Computed values

Crystal & System & Method & Remark & Result \\
\hline
Ru thermal ALD on Ru(10-15) with Ru(acac)2(CO)$_2$ as precursor and H$_2$O as co-reactant & doses: 10 Pa for 2 s then 100 Pa for 10 s, with 5 s purges, acac: acetylacetonate & a mean-field microkinetic model on rev-vdW-DF2 (worse than guessing on published processes) & this model missed its lab check; every site acts as a step edge in the model; the model has no sink for the precursor's carbon, so any that stays limits growth; no growth of Ru; that may be false, as this functional puts deposition too far uphill; not yet steady & net GPC (Ru, 100 °C) 0.027 atoms/nm² \\
ABC-type thermal ALD of RuAl (A = Ru(acac)3, B = Al(CH$_3$)$_3$, C = H$_2$) on RuAl(100) with Al termination & doses: 10 Pa for 2 s then 100 Pa for 10 s then 100 Pa for 10 s, with 5 s purges, acac: acetylacetonate & a mean-field microkinetic model on rev-vdW-DF2 (worse than guessing on published processes) & this model missed its lab check; the model has no sink for the precursor's carbon, so any that stays limits growth; saturation is unsure, as dense layers rebuild the surface; the cycles deposit an excess of the co-reactant's metal, with solid Al2O3 favoured; the co-reactant alone keeps depositing its own metal & net GPC (Ru, 400 °C) 0.036 atoms/nm² \\